| crystal | symmetry | theory | remark | result | observed |
|---|---|---|---|---|---|
| SrFeScO4 | P21/m | r2SCAN+U+rVV10 | - | E<sub>f</sub> -2.9 eV per atom | - |
| β-LiSn | - | r2SCAN meta-GGA | - | E<sub>f</sub> -0.3 eV per atom | LiSn (ζ): formation enthalpy = -70.2 kJ/mol |
| ZrOF | P4/mmm, #123 | r2SCAN meta-GGA | - | calculated band gap 0.0 eV | - |
| AgZn<sub>2</sub>InS<sub>4</sub> | I-4, #82 | r2SCANh | - | calculated band gap 2.1 eV | Ag0.5In0.5ZnS2 (alloy): optical gap = 1.95 eV (solid solution of ZnS and AgInS2) |
| DyIr4B4 | #86 | DFT (PBE) | 4f moments left out | net magnetic moment μ 0.0 μB per atom | - |
| K4ZnP2 | R-3m | r2SCAN meta-GGA | - | net magnetic moment μ 0.0 μB per atom | - |
| BaLaNbVO<sub>6</sub> | C2/m, #12 | r2SCAN meta-GGA | - | E<sub>f</sub> -3.2 eV per atom | - |
| CaSiP<sub>2</sub> | I-42d, #122 | HSE06 hybrid DFT | - | net magnetic moment μ 0.0 μB per atom | - |
| FeGeF<sub>8</sub> | C2/m, #12 | r2SCAN+U | - | net magnetic moment μ 0.0 μB per atom | - |
| LiSc2AlSn2 | Immm | r2SCAN meta-GGA | - | calculated band gap 0.0 eV | - |
| Na<sub>4</sub>P<sub>2</sub>S<sub>7</sub> | Fmm2, #42 | G0W0@r2SCAN | - | calculated direct–fundamental quasiparticle gap difference (G₀W₀, electron–hole interaction neglected) 0.00 eV | - |
| NaLu2HF6 | Cm | HSE06 hybrid DFT | - | calculated band gap 7.4 eV | - |